Computed values

a mean-field microkinetic model on rev-vdW-DF2 (worse than guessing on published processes) predicts that thermal ALD of Mo on Mo(110) from MoO2I2, then SiH(CH3)3 (doses: 10 Pa for 2 s then 100 Pa for 10 s, with 5 s purges) (remark: this model missed its lab check; some by-products' volatility is assumed; saturation is unsure, as dense layers rebuild the surface; no growth of Mo, with solid C favoured; that may be false, as this functional puts deposition too far uphill; not yet steady) has a net Mo GPC at 100 °C of 0.00 atoms/nm².